Simulation summary

DFT (r2SCAN) predicts that LiCa2IO6 (R-3) has a volumetric mass density of 4.43 g cm⁻³, an energy relative to the most stable decomposition products of 22 meV atom⁻¹ and a crystal binding energy relative to isolated atoms of 4.40 eV/atom.
vdW-DF-cx predicts that I9KRb2Rh2 (P-3m1, No. 164) has a volumetric mass density of 4.96 g cm⁻³ and an energy relative to the most stable decomposition products of 28 meV atom⁻¹.
DFT (r2SCAN) gives FeN2W (P63/mmc, No. 194) a volumetric mass density of 11.35 g cm⁻³, an energy relative to the most stable decomposition products of 78 meV atom⁻¹ and a DOS at E_F of 0.22 per eV per atom.
DFT (r2SCAN) predicts that LaIr2Al9 (I41/amd) has a volumetric mass density of 6.35 g cm⁻³, an energy relative to the most stable decomposition products of 20 meV atom⁻¹, a crystal binding energy relative to isolated atoms of 4.85 eV/atom and a DOS at E_F of 0.38 per eV per atom.